First-principles data

HSE06 ΔSCF on r²SCAN+rVV10 geometries predicts that a surface Hf atom (bonded to 6 O, and to Cl of the adsorbate; 3.1 Å below the adsorbate-free surface's top heavy atom) beside intact adsorbed SnCl4 on amorphous HfO2 with 6.7 OH per nm² (coverage 0.84 per nm²) (remark: its lab check passed, but had no case like this; one small patch, and a learned potential made the glass; its calibration, in a metal, may not carry over; less sure for a transition metal in a compound) has a Hf 4f7/2 binding energy (referenced to the vacuum level of the adsorbate-free surface, calibrated to one measured line) of 21.10 eV.